| compound | case | functional | remark | total magnetic moment in charge state -2 [μ_B] | total magnetic moment in charge state -3 [μ_B] |
|---|---|---|---|---|---|
| 4H-SiC | Si-site Ti adjacent to a Si monovacancy (TiSi–VSi) | HSE06 | Ti_Si–v_Si can rearrange into a lower defect | 2 | 1 |